Computed values

a-ZrO2 on a-Al2O3, Zr atom (bonded to 6 O at 2.04 to 2.31 Å; 2.5 Å from the defect's centre; 4.1 Å into the amorphous ZrO2 from the interface) at an O vacancy (charge +2; 5.6 Å into the amorphous ZrO2 from the interface) in a stack by PBEsol ΔSCF on HSE06 geometries (remark: atoms' shifts narrowly missed their lab check; one small model of the interface; includes a wider rearrangement of the stack) → Zr 3d chemical shift relative to the same atom in the absence of the defect 0.14 eV, ΔEB^initial(Zr 3d) vs. the same atom without the defect 0.09 eV, screening part of the defect-induced Zr 3d core-level shift (same atom, with vs. without the defect) 0.05 eV
monoclinic ZrO2 (P21/c), Cl on O's site next to a vacancy of O, charge +1, on the O site with 3 Zr at 2.05 to 2.16 Å, atom: Zr with 5 O at 2.06 to 2.24 Å and 1 Cl at 2.53 Å, 2.1 Å from the defect by r2SCAN ΔSCF (remark: such values missed their lab check, which had only other elements) → ΔEB(Zr 3d) relative to the perfect crystal -0.65 eV, Zr 3d BE shift due to initial-state effects, relative to the perfect lattice 0.15 eV, screening contribution to the Zr 3d binding-energy shift with respect to the pristine crystal -0.80 eV
hexagonal lanthanum oxide (P-3m1, No. 164), Al_La-Zr_La pair, charge +1, atom: Zr with 6 O at 2.11 to 2.22 Å, part of the defect by HSE06 ΔSCF on r2SCAN geometries (remark: such values missed their lab check, which had only other elements) → Zr 3d core-level binding energy shift relative to substitutional Zr on the La site in charge state +1 0.02 eV
cubic Sc2O3 (Ia-3), Zr on Sc's site, charge -1, on the Sc site with 6 O at 2.08 to 2.16 Å, atom: Zr with 6 O at 2.07 to 2.35 Å, part of the defect by HSE06 ΔSCF on r2SCAN geometries (remark: such values missed their lab check, which had only other elements) → Zr 3d core-level binding energy shift relative to substitutional Zr on the Sc site in charge state +1 -2.23 eV